DFT results

- Ca₃As₂O₈ (R-3c), (10-10) slab: r2SCAN meta-GGA (remark: perhaps lowered by a distortion) surface energy 1.03 J/m2
- Nd2WO6 (I41/acd), (112) surface: r2SCAN meta-GGA surface energy 0.85 J/m2
- Pd₇SrClF₁₅ (R3), (02-21) slab: r2SCAN meta-GGA (remark: may be polar) surface energy 0.63 J/m2
- Cs3Bi2Ta3O12 (C2/m): r2SCAN+rVV10 shear modulus 26 GPa, Young's modulus 67 GPa
- Ba3Sr(O2)4 (R-3): HSE06 hybrid DFT theoretical band gap 4.26 eV
- Hf₇ScN₁₀ (Pm): r2SCAN meta-GGA volume 12.6 Å³/atom
- Mn10Si9BN20 (I-4), neutral N vacancy, N-rich: r2SCAN meta-GGA defect formation energy 1.91 eV
- Bi12PdTa2WO28 (P1): HSE06 hybrid DFT net moment 0.00 μB/atom
- WSeS (P31c): optB86b-vdW barrier to sliding 0.18 meV/Å², barrier to sliding, at the harder gap if there are two 0.18 meV/Å²
- LiAlSnSiN4 (Pc), interstitial H: r2SCAN meta-GGA volume that one added H atom takes up 9.5 Å³, change of the cell's net moment with one H atom added 0.93 μB
- Al₂Fe₃Si₃ (P-1), (010) slab: RPBE adsorption energy of whole N2 in RPBE -0.61 eV
- Hf₃N₄ (P6₃/m): r2SCAN meta-GGA shear modulus 58 GPa, Young's modulus 159 GPa
- NiCoMnGe (F-43m), (331) slab: r2SCAN meta-GGA surface energy 1.88 J/m2
- Ga₁₆Ni₇Hf₆ (Fm-3m), He at an interstitial site: r2SCAN meta-GGA binding energy of one added He atom -2.56 eV, volume that one added He atom takes up 8.6 Å³, change of the cell's net moment with one He atom added 0.00 μB
- Mo₈PdCo₇Sr₁₆O₄₈ (P-1): r2SCAN+U density 5.74 g/cm³, energy above competing phases 19 meV/atom
- rock-salt BaPo: r2SCAN+rVV10 net moment 0.00 μB/atom